Simulation summary

At the HISS level, an As DB (backed by 2 Ga) near the Al2O3/GaAs(001) interface (As-terminated GaAs) (depth 0.7 Å in the GaAs, upper As-terminated (001) face against Al2O3, interface 1) (remark: one site in one model; shallow levels aren't counted) shows a preferred charge state in the p-type limit (Fermi level at the GaAs VBM) of 1 e and a most stable defect charge when the Fermi energy is at the bottom of the GaAs conduction band of -1 e.